{"formula": "Ca4IrO6", "sg": "#167", "case": "Ge substitutional on O (GeO), 1 in 24", "xc": "LDA", "remark": "doubtful: it includes the strain energy of another functional's geometry", "energy of substitution [eV]": 6.23}
{"formula": "In2GaSe2S", "sg": "P3m1", "case": "P substituting for Se (site 2 of 4), 1 in 16", "xc": "r2SCAN+D3(BJ)", "energy of substitution [eV]": 2.06}
{"formula": "AlGa5NP5", "sg": "#6", "case": "In substitutional on Ga (InGa) (site 4 of 5), 1 in 10", "xc": "PBEsol", "energy of substitution [eV]": 0.62}
{"formula": "AgCl3Mg", "sg": "#162", "case": "Al substitutional on Mg (AlMg), 1 in 6", "xc": "LDA", "remark": "doubtful: it includes the strain energy of another functional's geometry", "energy of substitution [eV]": 2.93}
{"formula": "AlNb2Ru4Ti", "sg": "#166", "case": "Pb substitutional on Al (PbAl), 1 in 4", "xc": "rVV10", "remark": "doubtful: it includes the strain energy of another functional's geometry", "energy of substitution [eV]": 3.28}
{"formula": "Au2Ga2Sr", "sg": "#67", "case": "Al substitutional on Ga (AlGa) (5-fold site), 1 in 12", "xc": "GAM", "remark": "doubtful: it includes the strain energy of another functional's geometry", "energy of substitution [eV]": 0.56}
{"formula": "Mn11Si5", "sg": "Pm-3m", "case": "As substituting for Si (site 1 of 3), 1 in 10", "xc": "MS-B86bl", "remark": "doubtful: it includes the strain energy of another functional's geometry", "energy of substitution [eV]": 1.28}
{"formula": "ordered Cd0.625Hg0.375S0.5Se0.5", "sg": "#160", "case": "Cl substitutional on Se (ClSe) (site 2 of 4), 1 in 12", "xc": "PET-MAD-S 1.6 (machine-learned potential)", "energy of substitution [eV]": -0.62}
{"formula": "B4MoTi", "sg": "#191", "case": "O substitutional on B (OB), 1 in 16", "xc": "PBEsol", "energy of substitution [eV]": 1.10}
{"formula": "ZrSbSe", "sg": "C2/m", "case": "Pb substituting for Sb, 1 in 10", "xc": "PET-OMat-S (machine-learned potential)", "energy of substitution [eV]": 0.81}
{"formula": "L12 MnPt3", "sg": "Pm-3m", "case": "Si substituting for Pt, 1 in 24", "xc": "MACE-MPA-0 (machine-learned potential)", "energy of substitution [eV]": -0.42}
{"formula": "Al7La3Mg2", "sg": "#166", "case": "In substitutional on Al (InAl) (7-fold site), 1 in 28", "xc": "HSE06", "energy of substitution [eV]": 0.02}
{"formula": "AlMnSi", "sg": "#129", "case": "Ga substitutional on Al (GaAl), 1 in 8", "xc": "r2SCAN", "energy of substitution [eV]": 0.35}
{"formula": "In9LaY2", "sg": "#123", "case": "Pb substitutional on In (PbIn) (site 3 of 4), 1 in 18", "xc": "HSE06", "remark": "doubtful: it includes the strain energy of another functional's geometry", "energy of substitution [eV]": 0.29}
{"formula": "Cu3Sn", "sg": "P63/mmc", "case": "Be substituting for Sn, 1 in 6", "xc": "PBEsol", "energy of substitution [eV]": 0.53}
{"formula": "dizirconium silicide (Zr2Si)", "sg": "#140", "case": "Bi substitutional on Si (BiSi), 1 in 8", "xc": "HSE06", "energy of substitution [eV]": 1.64}
{"formula": "CrLiO4Rb", "sg": "#173", "case": "Zn substitutional on Li (ZnLi), 1 in 6", "xc": "PBEsol", "energy of substitution [eV]": 2.26}
{"formula": "INaO6Pb2", "sg": "#14", "case": "S substitutional on O (SO) (site 3 of 3), 1 in 24", "xc": "SevenNet-0 (machine-learned potential)", "energy of substitution [eV]": 2.22}
{"formula": "Ge5SeSnTe5", "sg": "#1", "case": "Bi substitutional on Ge (BiGe) (site 4 of 5), 1 in 10", "xc": "TM", "remark": "doubtful: it includes the strain energy of another functional's geometry", "energy of substitution [eV]": 0.37}
{"formula": "BaCu2P2", "sg": "#67", "case": "Te substitutional on P (TeP) (4-fold site), 1 in 12", "xc": "HSE06", "remark": "doubtful: this method may have relaxed the cell to another structure than the given one", "energy of substitution [eV]": -0.17}
{"formula": "L10 NiFe", "sg": "P4/mmm", "case": "As substituting for Fe, 1 in 16", "xc": "PBEsol", "energy of substitution [eV]": -0.35}
{"formula": "Sr4SiGe3", "sg": "Pmm2", "case": "Pb substituting for Ge (site 3 of 3), 1 in 12", "xc": "r2SCAN+SOC", "remark": "doubtful: it includes the strain energy of another functional's geometry", "energy of substitution [eV]": 0.23}
{"formula": "RhTi3Zn2", "sg": "#99", "case": "Li substitutional on Zn (LiZn) (next to 1 Rh, 9 Ti and 4 Zn), 1 in 8", "xc": "PET-OMat-S (machine-learned potential)", "energy of substitution [eV]": 1.00}
{"formula": "CoHfNiSi3", "sg": "#160", "case": "Pt substitutional on Ni (PtNi), 1 in 4", "xc": "r2SCAN+rVV10", "energy of substitution [eV]": -0.64}
{"formula": "Sr4Mg3", "sg": "Cmmm", "case": "Ag substituting for Mg, 1 in 12", "xc": "r2SCAN", "energy of substitution [eV]": 0.11}
{"formula": "CaCuMg", "sg": "#157", "case": "Fe substitutional on Cu (FeCu) (next to 3 Ca and 6 Mg), 1 in 18", "xc": "MACE-MPA-0 (machine-learned potential)", "energy of substitution [eV]": 1.44}
{"formula": "AlPd2", "sg": "#62", "case": "Sb substitutional on Pd (SbPd) (site 2 of 2), 1 in 16", "xc": "PBEsol", "energy of substitution [eV]": 1.47}
{"formula": "GePdTi", "sg": "#157", "case": "Pt substitutional on Ti (PtTi), 1 in 9", "xc": "r2SCAN", "energy of substitution [eV]": 1.63}
{"formula": "As3Ga6NP2", "sg": "#6", "case": "Zn substitutional on Ga (ZnGa) (site 6 of 6), 1 in 12", "xc": "HSE06", "remark": "doubtful: it includes the strain energy of another functional's geometry", "energy of substitution [eV]": 1.07}
{"formula": "copper metasilicate (CuSiO3)", "sg": "#51", "case": "As substitutional on O (AsO) (2-fold site), 1 in 24", "xc": "PBEsol", "remark": "not the ground state; doubtful: it includes the strain energy of another functional's geometry", "energy of substitution [eV]": 5.41}
{"formula": "Cr2TiNbN4", "sg": "P1", "case": "S substituting for N (site 5 of 8), 1 in 16", "xc": "r2SCAN", "remark": "doubtful: it includes the strain energy of another functional's geometry", "energy of substitution [eV]": 2.99}
{"formula": "As2AuLaZn", "sg": "#156", "case": "Cd substitutional on Zn (CdZn), 1 in 9", "xc": "r2SCAN", "energy of substitution [eV]": -0.08}